Computed values

MnCoSi [Pnma] was studied in rVV10, where its N(E) within ~0.4 eV of E_F equals 0.786 states/eV per atom, its spin polarization near E_F equals -12.65 % and its maximum spin magnetic moment on a single atom equals 2.609 μ_B. In experiments on it, the ordered moment is 3 μB (TiNiSi type, for Mn, approximate).
Within AM05, PbZnSbF [P4/nmm] is found to have a N(E) within ~0.4 eV of E_F of 0.176 states/eV per atom.
Within vdW-DF3-opt2, Y2NiRh [Pmma] (SL with (m, n) = (1, 1)) is found to have a N(E) within ~0.4 eV of E_F of 0.539 states/eV per atom.
V4W2MnFe [Pmm2] was studied in DFT-PBEsol, where its N(E) within ~0.4 eV of E_F equals 0.746 states/eV per atom, its spin polarization near E_F equals 4.98 % and its maximum spin magnetic moment on a single atom equals 0.232 μ_B.
Within OFR2, Hf2CoNi [Amm2] is found to have a N(E) within ~0.4 eV of E_F of 0.754 states/eV per atom.
Within WC, LaNbVSi2C [P4/mmm] (SL with (m, n) = (1, 1)) is found to have a N(E) within ~0.4 eV of E_F of 0.619 states/eV per atom.
Zr8Rh2CuAg [Pmmm] (SL with (m, n) = (1, 1)) was studied in DFT-PBEsol, where its N(E) within ~0.4 eV of E_F equals 0.657 states/eV per atom.
TaMoRu2Si2 [Pmm2] (SL with (m, n) = (2, 2)) was studied in mBEEF, where its N(E) within ~0.4 eV of E_F equals 0.450 states/eV per atom.
Sr3Ca3Sn2O [P-3m1] (SL with (m, n) = (2, 2)) was studied in optB86b-vdW (remark: doubtful: the average over energy may be far from the value at the Fermi level itself, and can even change the other way), where its N(E) within ~0.4 eV of E_F equals 0.303 states/eV per atom.
Sc6Ru4FeCo [P4/mmm] (SL with (m, n) = (1, 1)) was studied in DFT-r2SCAN (remark: doubtful), where its N(E) within ~0.4 eV of E_F equals 0.704 states/eV per atom.
A15 Ta3Au [Pm-3n] was studied in SCAN, where its N(E) within ~0.4 eV of E_F equals 1.091 states/eV per atom.
Within DFT-PBEsol, TaTi [P-3m1] (SL with (m, n) = (4, 4)) is found to have a N(E) within ~0.4 eV of E_F of 1.349 states/eV per atom.
Ti3Ni [Pm-3n] was studied in WC, where its N(E) within ~0.4 eV of E_F equals 1.349 states/eV per atom.
Within WC, LaCo [P63/mmc] is found to have a N(E) within ~0.4 eV of E_F of 0.806 states/eV per atom, a spin polarization near E_F of -2.95 % and a maximum spin magnetic moment on a single atom of 0.698 μ_B.
MoAsP [Pca21] (2 + 2 superlattice) was studied in DFT-PBEsol, where its N(E) within ~0.4 eV of E_F equals 0.246 states/eV per atom.
Mg2YLuAu4Zn4 [P2/m] (SL with (m, n) = (1, 1)) was studied in DFT-r2SCAN, where its N(E) within ~0.4 eV of E_F equals 0.404 states/eV per atom.
Within r2SCAN-L, MoPd3 [I4/mmm] is found to have a N(E) within ~0.4 eV of E_F of 0.784 states/eV per atom.
Within r2SCAN+rVV10, TaNbN2 [Pmma] (SL with (m, n) = (1, 1)) is found to have a N(E) within ~0.4 eV of E_F of 0.175 states/eV per atom.
LuIrAl2 [Cmcm] was studied in vdW-DF-C09, where its N(E) within ~0.4 eV of E_F equals 0.534 states/eV per atom.
Within BEEF-vdW, Hf4V [C2/m] is found to have a N(E) within ~0.4 eV of E_F of 1.117 states/eV per atom, a spin polarization near E_F of -13.92 % and a maximum spin magnetic moment on a single atom of 1.485 μ_B.
LaScPd2Ga2 [P-3m1] was studied in DFT-r2SCAN, where its N(E) within ~0.4 eV of E_F equals 0.662 states/eV per atom.
Within DFT-r2SCAN, Ti2Ni3 [I4/mmm] is found to have a N(E) within ~0.4 eV of E_F of 0.709 states/eV per atom.
Within DFT-PBEsol, CuAgCd10 [P4/mmm] (SL with (m, n) = (2, 2)) is found to have a N(E) within ~0.4 eV of E_F of 0.346 states/eV per atom.
Yb2PdPtSb2 [P-4m2] (SL with (m, n) = (1, 1)) was studied in LAK, where its N(E) within ~0.4 eV of E_F equals 0.624 states/eV per atom.
Nb5V5Pd2 [Pmmm] (SL with (m, n) = (1, 1)) was studied in WC, where its N(E) within ~0.4 eV of E_F equals 1.188 states/eV per atom.
Within DFT-PBEsol, Zr6MnInBi [P-6] is found to have a N(E) within ~0.4 eV of E_F of 1.058 states/eV per atom.
hexagonal TiB2 was studied in DFT-HSE06, where its N(E) within ~0.4 eV of E_F equals 0.114 states/eV per atom.
Within WC, CrFePt2 [Pmm2] (remark: not the ground state) is found to have a N(E) within ~0.4 eV of E_F of 1.170 states/eV per atom, a spin polarization near E_F of 0.43 % and a maximum spin magnetic moment on a single atom of 3.114 μ_B.
Within DFT-HSE06, V6PdPt [P-4m2] (SL with (m, n) = (2, 2)) is found to have a N(E) within ~0.4 eV of E_F of 0.819 states/eV per atom.
LaPtGe2 [Cmcm] was studied in AM05, where its N(E) within ~0.4 eV of E_F equals 0.384 states/eV per atom.
Within OFR2, YPtGe2 [Cmcm] is found to have a N(E) within ~0.4 eV of E_F of 0.326 states/eV per atom.
Hf2Al [Cmcm] was studied in r2SCAN+SOC, where its N(E) within ~0.4 eV of E_F equals 0.746 states/eV per atom.